Calculated properties

C substituting for Si at the Σ3 (111)[1-10] symmetric tilt grain boundary in diamond-cubic Si, charge 0, one solute atom per 1.16 nm² / GGA-PBEsol (remark: not checked against measurements) / solute binding energy at the most stable site relative to a substitutional site in bulk Si, negative if bound: 0.17 eV